DFT results

HSEsol predicts that MoIr2Cu (P4/mmm) has an elastic-constant Debye temperature T$_{D}$ of 409.4 K. GGA-PBEsol predicts that GaMgPt$_{2}$ (P4/mmm) has an elastic-constant Debye temperature T$_{D}$ of 283.0 K.